Computed values

hybrid DFT (HSE06) gives a Si dangling bond (backed by three C) with added NH2 near the interface of SiO2 on the polar faces of 4H-SiC (depth 0.8 Å in the 4H-SiC, SiO2 on Si-face (0001), interface 1) (remark: one site in one model; the site was built around H, so may be tight; a lower structure may be missing; the passivant also bonds to other atoms; not checked against measurements) a binding energy (positive if bound) relative to a free NH2 radical (charge 0 before and after) of 3.42 eV, a binding energy (positive if bound) relative to a free NH2 radical (Fermi level at the VBM of 4H-SiC) of 1.70 eV, a binding energy (positive if bound) relative to a free NH2 radical (Fermi level at mid-gap of 4H-SiC) of 3.27 eV and a binding energy (positive if bound) relative to a free NH2 radical (Fermi level at the CBM of 4H-SiC) of 3.34 eV.